Simulation summary

In₃TaO₄ (Imm2, no. 44)
functional: GGA-PBEsol
remark: doubtful
orientationally averaged effective hole mass (harmonic average): 0.816 m_e

Zr (Fm-3m), (110) surface, 7.9 Å film
functional: DFT-LDA
remark: doubtful: it includes the strain energy of another functional's geometry
surface formation energy: 1.89 J m-2
experimental value: Zr (α (hcp), P63/mmc): mean surface energy 1.9 J/m²